Calculated properties

CaMg3Te4 (P-43m, No. 215) by GGA-PBEsol → formation energy from the elements -0.93 eV per atom
ScAuS2 (P3m1, No. 156) by HSE → formation energy from the elements -1.24 eV per atom
MgSc2SiO6 (R3, No. 146) by r²SCAN → formation energy from the elements -3.35 eV per atom
Sn2PbSi (C2/m, No. 12) by MACE-MPA-0 (machine-learned potential) → formation energy from the elements 0.21 eV per atom
K2NaRhH6 (P-3m1, No. 164) by HSE → formation energy from the elements -0.42 eV per atom
W3CrSi2C6 (P3m1, No. 156) by r²SCAN → formation energy from the elements 0.30 eV per atom
AuInSb2 (P4/mmm) by r²SCAN → formation energy from the elements 0.18 eV per atom
Cs2ThBr2Cl3I (Fmm2, No. 42) by optB88-vdW (remark: doubtful: it includes the strain energy of another functional's geometry) → formation energy from the elements -2.25 eV per atom
Ba2Au2Ag2SnGe3 (C2) by r²SCAN → formation energy from the elements -0.47 eV per atom
Cs3VO4 (Imm2, No. 44) by r²SCAN → formation energy from the elements -2.33 eV per atom
YZrAl (P4/nmm, No. 129) by r²SCAN → formation energy from the elements -0.32 eV per atom
FrCsRhF5 (Pmmm, No. 47) by HSE → formation energy from the elements -2.40 eV per atom
VNi5 (C2/m, No. 12) by r²SCAN → formation energy from the elements -0.13 eV per atom
MgSc2GeN4 (I-42m, No. 121) by RPA@r²SCAN → formation energy from the elements -1.13 eV per atom
Al4PAsSb2 (P-4m2, No. 115) by r²SCAN → formation energy from the elements -0.42 eV per atom
Ba4Au4BiSb3 (P-43m) by HSE → formation energy from the elements -0.76 eV per atom